When Mg4As2O9 (P-3) (P-3 order with 67% unlike pairs) is calculated with r2SCAN meta-GGA (remark: doubtful: it includes the strain energy of another functional's geometry), the energy measured from that of the P-3c1 ordering with an unlike-pair fraction of 50% is 63.71 meV/atom.